First-principles data

Q: What does B3LYP-D4/C-PCM with 12 explicit outer waters give for [Fe(H3SiO4)(OH)(H2O)4] in water (octahedral, quintet, ligand bound by 1 O, protonated at O ×3; ligand, in any protonation state: silicate)?
A: The average distance from iron to the oxygen donor atoms of the ligand is 2.134 Å, the average Fe–OH bond length is 2.034 Å, the average iron–water bond length is 2.252 Å, the number of H-bonds donated by the solute to the outer waters is 9 and the number of H-bonds accepted by the solute from the outer waters is 7.